Calculated properties

* Y3MgC (yttrium magnesium carbide) (#221): r²SCAN transport spin polarization (negative if minority spins dominate) -73 %, minimum plasma energy ħω_p over all directions 2.11 eV, maximum directional plasma frequency ωp,max 2.11 eV, electron mean free path–resistivity product λρ_0 38.4 10⁻¹⁶ Ω m², minimum ρλ over the transport axes 38.4 10⁻¹⁶ Ω m², product of bulk resistivity and mean free path along the least favourable axis 38.4 10⁻¹⁶ Ω m²
* CaHf3N4 (calcium hafnium nitride) (#194): r²SCAN transport spin polarization (negative if minority spins dominate) 0.00 %, minimum plasma energy ħω_p over all directions 3.79 eV, maximum directional plasma frequency ωp,max 4.99 eV, electron mean free path–resistivity product λρ_0 16.8 10⁻¹⁶ Ω m², minimum ρλ over the transport axes 14.4 10⁻¹⁶ Ω m², product of bulk resistivity and mean free path along the least favourable axis 25.2 10⁻¹⁶ Ω m²
* Co2Si3 (cobalt silicide) (#54): r²SCAN transport spin polarization (negative if minority spins dominate) 0.00 %, minimum plasma energy ħω_p over all directions 2.71 eV, maximum directional plasma frequency ωp,max 4.11 eV, electron mean free path–resistivity product λρ_0 17.6 10⁻¹⁶ Ω m², minimum ρλ over the transport axes 13.4 10⁻¹⁶ Ω m², product of bulk resistivity and mean free path along the least favourable axis 22.6 10⁻¹⁶ Ω m²
* Sc3Te2S2 (#12): r2SCAN+rVV10 transport spin polarization (negative if minority spins dominate) 0.00 %, rms group velocity of electrons at the Fermi energy 5.05 10⁵ m/s, minimum plasma energy ħω_p over all directions 2.26 eV, electron mean free path–resistivity product λρ_0 31.0 10⁻¹⁶ Ω m², minimum ρλ over the transport axes 19.7 10⁻¹⁶ Ω m², product of bulk resistivity and mean free path along the least favourable axis 48.6 10⁻¹⁶ Ω m²
* hexagonal Co2Ge: r²SCAN transport spin polarization (negative if minority spins dominate) 0.00 %, minimum plasma energy ħω_p over all directions 2.66 eV, maximum directional plasma frequency ωp,max 2.68 eV, electron mean free path–resistivity product λρ_0 17.2 10⁻¹⁶ Ω m², minimum ρλ over the transport axes 15.4 10⁻¹⁶ Ω m², product of bulk resistivity and mean free path along the least favourable axis 18.3 10⁻¹⁶ Ω m²
* Ba-Cd compound BaCd (#63): r2SCAN+rVV10 transport spin polarization (negative if minority spins dominate) 0.00 %, rms group velocity of electrons at the Fermi energy 3.76 10⁵ m/s, minimum plasma energy ħω_p over all directions 2.26 eV, electron mean free path–resistivity product λρ_0 25.1 10⁻¹⁶ Ω m², minimum ρλ over the transport axes 21.4 10⁻¹⁶ Ω m², product of bulk resistivity and mean free path along the least favourable axis 36.1 10⁻¹⁶ Ω m²
* Ba5SnI5 (C2/m): r²SCAN transport spin polarization (negative if minority spins dominate) 0.00 %, minimum plasma energy ħω_p over all directions 1.62 eV, maximum directional plasma frequency ωp,max 2.09 eV, electron mean free path–resistivity product λρ_0 62.8 10⁻¹⁶ Ω m², minimum ρλ over the transport axes 51.0 10⁻¹⁶ Ω m², product of bulk resistivity and mean free path along the least favourable axis 75.9 10⁻¹⁶ Ω m²
* Hf2CSe (#194): r2SCAN+rVV10 transport spin polarization (negative if minority spins dominate) 0.00 %, rms group velocity of electrons at the Fermi energy 6.49 10⁵ m/s, minimum plasma energy ħω_p over all directions 2.72 eV, electron mean free path–resistivity product λρ_0 32.8 10⁻¹⁶ Ω m², minimum ρλ over the transport axes 27.7 10⁻¹⁶ Ω m², product of bulk resistivity and mean free path along the least favourable axis 51.8 10⁻¹⁶ Ω m²
* TiWB2 (titanium tungsten boride) (#38): r²SCAN transport spin polarization (negative if minority spins dominate) 0.00 %, minimum plasma energy ħω_p over all directions 3.15 eV, maximum directional plasma frequency ωp,max 4.02 eV, electron mean free path–resistivity product λρ_0 20.3 10⁻¹⁶ Ω m², minimum ρλ over the transport axes 17.5 10⁻¹⁶ Ω m², product of bulk resistivity and mean free path along the least favourable axis 26.8 10⁻¹⁶ Ω m²
* Ti-Zn-Al compound Ti4Zn3Al (#47): r²SCAN transport spin polarization (negative if minority spins dominate) 0.00 %, minimum plasma energy ħω_p over all directions 3.00 eV, maximum directional plasma frequency ωp,max 4.68 eV, electron mean free path–resistivity product λρ_0 14.5 10⁻¹⁶ Ω m², minimum ρλ over the transport axes 11.3 10⁻¹⁶ Ω m², product of bulk resistivity and mean free path along the least favourable axis 22.0 10⁻¹⁶ Ω m²
* Y-Ga compound Y2Ga3 (#63): r²SCAN transport spin polarization (negative if minority spins dominate) 8 %, minimum plasma energy ħω_p over all directions 1.98 eV, maximum directional plasma frequency ωp,max 3.93 eV, electron mean free path–resistivity product λρ_0 23.9 10⁻¹⁶ Ω m², minimum ρλ over the transport axes 15.0 10⁻¹⁶ Ω m², product of bulk resistivity and mean free path along the least favourable axis 59.4 10⁻¹⁶ Ω m²
* Mo-Tc compound MoTc (#221): r²SCAN transport spin polarization (negative if minority spins dominate) 0.00 %, minimum plasma energy ħω_p over all directions 8.79 eV, maximum directional plasma frequency ωp,max 8.79 eV, electron mean free path–resistivity product λρ_0 4.3 10⁻¹⁶ Ω m², minimum ρλ over the transport axes 4.3 10⁻¹⁶ Ω m², product of bulk resistivity and mean free path along the least favourable axis 4.3 10⁻¹⁶ Ω m²
* Ta-Mo compound TaMo3 (#225): r²SCAN transport spin polarization (negative if minority spins dominate) 0.00 %, minimum plasma energy ħω_p over all directions 7.25 eV, maximum directional plasma frequency ωp,max 7.25 eV, electron mean free path–resistivity product λρ_0 7.9 10⁻¹⁶ Ω m², minimum ρλ over the transport axes 7.9 10⁻¹⁶ Ω m², product of bulk resistivity and mean free path along the least favourable axis 7.9 10⁻¹⁶ Ω m²
* Ti3C2N (#164): r²SCAN transport spin polarization (negative if minority spins dominate) 0.00 %, minimum plasma energy ħω_p over all directions 4.21 eV, maximum directional plasma frequency ωp,max 5.41 eV, electron mean free path–resistivity product λρ_0 13.3 10⁻¹⁶ Ω m², minimum ρλ over the transport axes 11.6 10⁻¹⁶ Ω m², product of bulk resistivity and mean free path along the least favourable axis 18.6 10⁻¹⁶ Ω m²
* Ni2CoSe4 (nickel cobalt selenide) (#8): r2SCAN+rVV10 transport spin polarization (negative if minority spins dominate) 5 %, rms group velocity of electrons at the Fermi energy 3.59 10⁵ m/s, minimum plasma energy ħω_p over all directions 2.46 eV, electron mean free path–resistivity product λρ_0 22.4 10⁻¹⁶ Ω m², minimum ρλ over the transport axes 17.8 10⁻¹⁶ Ω m², product of bulk resistivity and mean free path along the least favourable axis 32.4 10⁻¹⁶ Ω m²
* Lu-Ni-Al compound LuNiAl2 (#63): r²SCAN transport spin polarization (negative if minority spins dominate) 0.00 %, minimum plasma energy ħω_p over all directions 3.33 eV, maximum directional plasma frequency ωp,max 5.09 eV, electron mean free path–resistivity product λρ_0 16.7 10⁻¹⁶ Ω m², minimum ρλ over the transport axes 11.6 10⁻¹⁶ Ω m², product of bulk resistivity and mean free path along the least favourable axis 25.1 10⁻¹⁶ Ω m²